DFT results

Compound; Space group; Case; Method; Calculated lowest direct band-gap energy E_dir [eV]
monoclinic CaPb2SnTe4; #10; +2.4% uniaxial strain along [001], other dimensions held; WC; 0.505
monoclinic SrMgAsO4F; #15; -; HSE06; 6.208